According to r2SCAN+rVV10, the etch step (*N)2(*NH)Si(OCH3) + H2O(g) → (*N)2Si(OCH3)(OH)···*NH2 (H2O adding across the Si-N back bond (to *NH)) on β-Si$_3$N$_4$(0001) with NH$_2$ and NH coverages of 6.0 and 6.0 nm⁻² (in-plane cell area of 1.50 nm²) has a final-state length of the newly formed Si–O bond of 1.73 Å and a final-state length of the newly formed N–H bond of 1.03 Å. At the B2GP-PLYP-D3(BJ)//ωB97X-D3(BJ) level, gaseous LuI (name: lutetium monoiodide) (remark: not checked against measurements; includes a large, rough spin-orbit shift; probably a little low, as the bonds to iodine come out too short) shows an electron affinity at the fixed neutral geometry of 0.24 eV. According to rev-vdW-DF2, surface-bound atomic oxygen on copper (111) (O at 2.0 at./nm², strongest binding site) has a maximum displacement of the host atoms of 0.13 Å and an energy penalty for host lattice deformation of 0.13 eV. At the DFT (LDA) level, perovskite SrTiO$_3$ with 1 Ga substituting for Ti and 1 H interstitial per 4 formula units (min-energy config. found, stress = 0, SG Pm, axes a$_{pc}$ ≤ b$_{pc}$ ≤ c$_{pc}$) (remark: the same calculation in r2SCAN+rVV10 missed its lab check; the cell is polar, so this may be a frozen ferroelectric's response; omits the quantum motion that keeps real SrTiO3 non-polar) shows a soft-mode wavenumber along a of 141 cm-1, a soft-mode frequency (E ∥ b) of 95 cm-1, an ω$_{soft}$ (E ∥ c) of 95 cm-1, a fraction of the a-axis ionic permittivity due to the soft mode of 0.29, a fraction of the b-axis ionic permittivity due to the soft mode of 0.13 and a relative contribution of the soft mode to the lattice dielectric constant along c of 0.46. According to r2SCAN+rVV10, the reaction Hf(OtBu)4 → C16H35HfO4* + H* (by C-H scission; Hf(OtBu)4 = tetrakis(tert-butoxo)hafnium) at a full inhibitor layer of pyridine (bound by pyridine → pyridine*; 2.5 per nm²) on bare Ru(0001) (1.57 nm² cell) (remark: the inhibitors move aside, over an unknown barrier) has a q$_B$(reacting Ru, TS) from Bader charge analysis of 0.08 e, a q$_B$(reacting C, TS) from Bader charge analysis of -0.17 e and a q$_B$(reacting H, TS) from Bader charge analysis of -0.01 e. According to DFT-PBEsol, Hf$_{0.5}$Zr$_{0.5}$O$_2$ (polar orthorhombic Pca2₁) doped with Mg on 3.12% of the cation sublattice and charge-balanced by vacancies on 1.56% of O sites ((001) layer, -1% biaxial strain, one quasi-random Zr$_{16}$Hf$_{15}$MgO$_{63}$ structure, lowest polarization-inversion path found with no constraint on the path, 32 formula units) (remark: not checked against measurements; the path passes a structure below both polar states) has a polarisation switching barrier of 30.6 meV per formula unit. According to DFT-PBEsol, w-GaN:Lu with Lu at 16.7% of cation sites ((0001) film, +2% biaxial strain, one Ga$_{40}$Lu$_8$N$_{48}$ SQS) (remark: not checked against measurements) has a clamped static relative permittivity perpendicular to the c axis of 11.24 and a low-frequency dielectric constant for E ∥ c, clamped cell of 13.23. According to a collision-limit estimate on ωB97M(2)//PBE0-D3(BJ) with Lindemann falloff, the gas-phase reaction cyclo[C(CCH)CHCHCHCHCH] → cyclo[C(CCH)CHCCHCHCH] + H (remark: not checked against measurements) has a log₁₀ k$_{ub}$ (s⁻¹), upper bound at T = 300 °C and p(N$_2$) = 100 Pa of -26.1. According to r2SCAN+rVV10, HfO$_2$ (polar orthorhombic Pca2₁) doped with Ba on 3.12% of the cation sublattice and charge-balanced by vacancies on 1.56% of O sites (single-domain (111) epitaxial film at -1% in-plane biaxial strain, single Hf$_{31}$BaO$_{63}$ SQS, 1 ∥ long axis, 3 ∥ polarization defined relative to the fluorite phase) (remark: not checked against measurements) has an elastic stiffness C$_{11}$ of 415 GPa, an elastic stiffness C$_{22}$ of 385 GPa, an elastic stiffness C$_{33}$ of 381 GPa, an elastic stiffness C$_{23}$ of 127 GPa, an elastic stiffness C$_{13}$ of 125 GPa and an elastic stiffness C$_{12}$ of 159 GPa. At the r2SCAN with semicore states level, an O atom (bonded to 3 Ga at 1.84 to 1.87 Å) in glassy Ga$_2$O$_3$ (defect-free quenched configuration #4) (remark: such values missed their lab check; a learned potential made the glass) shows an electric quadrupole coupling constant C_Q of the O-17 nucleus of 5.85 MHz. At the DFT (r2SCAN) level, W on Ge's site in rutile GeO2 (space group P42/mnm) (charge +2) (remark: such values missed their lab check) shows a mean O 1s BE shift vs. defect-free bulk in the initial-state approximation (2 atoms 1.9 Å from the defect centre, lower-valued of 2 groups at this distance) of 1.38 eV, an O 1s BE(defective) − BE(pristine), initial state only, 4-atom mean for the higher-valued of 2 kinds of site at 1.9 Å from the defect centre of 1.49 eV, an initial-state E$_B$(defective) − E$_B$(pristine) for Ge 2p, averaged over 2 atoms 3.0 Å from the defect center of 0.92 eV, an initial-state E$_B$(defective) − E$_B$(pristine) for O 1s, averaged over 4 atoms 3.3 Å from the defect center of 0.58 eV and an initial-state E$_B$(defective) − E$_B$(pristine) for O 1s, averaged over 3 atoms 3.4 Å from the defect center of 0.69 eV. According to rev-vdW-DF2//r2SCAN+rVV10, bis(cyclopentadienyl)dimethylhafnium adsorbed on a full inhibitor layer of aniline (bound by aniline + OH* → C6H6N* + H2O; 4.2 per nm²), less one molecule per cell, on a-HfO$_2$ (6.7 OH/nm²) (supercell area of 1.19 nm²) (remark: not checked against measurements; one patch of a glass that a learned potential made) has a molecular ΔE$_{ads}$ (negative for binding) of -0.67 eV.